{"formula": "Pb4SSe3", "sg": "Pmm2", "case": "started as Pm", "xc": "rev-vdW-DF2", "volume [Å³ per atom]": 29}
{"formula": "RuPd3Pt2Si3", "sg": "Pm", "xc": "DFT (r2SCAN)", "shortest distance from Si to its first shell of neighbours [Å]": 2.355, "longest distance from Si to its first shell of neighbours [Å]": 2.614}
{"formula": "KTaO3", "sg": "Pm-3m", "case": "+2% biaxial strain in the (001) plane", "xc": "SevenNet-l3i5 (machine-learned potential)", "energy relative to the unstrained cell [meV/atom]": 14.05, "mean in-plane stress, positive in tension [GPa]": 8.239}
{"formula": "AlNbWN3", "sg": "P-62c", "xc": "PET-OMAD-S (machine-learned potential)", "shear modulus (Hill average) [GPa]": 77.57, "Young's modulus (Hill average) [GPa]": 213.5, "highest zone-centre vibration of the computed cell [cm⁻¹]": 794.1, "energy relative to the P-6 order [meV/atom]": 10.26}
{"formula": "Ge2Si", "sg": "C2/m", "case": "(010) biaxial strain, ε = -0.5%", "xc": "Tersoff (force field)", "volume [Å³ per atom]": 22}
{"formula": "Co3Fe", "sg": "Pm-3m", "xc": "MEAM (force field)", "shear modulus (Hill average) [GPa]": 84.07, "Young's modulus (Hill average) [GPa]": 222.8, "elastic constant C11 [GPa]": 278.1, "elastic constant C12 [GPa]": 179.5, "elastic constant C44 [GPa]": 120.1, "Poisson's ratio (Hill average)": 0.325}
{"formula": "TiRuS4", "sg": "Cmmm", "xc": "PET-OMat-S (machine-learned potential)", "formation energy [eV per atom]": -0.7}
{"formula": "Pb4SSe2Te", "sg": "Pmm2", "case": "-4.5% biaxial strain in the (001) plane", "xc": "GFN1-xTB (tight binding)", "volume [Å³ per atom]": 28}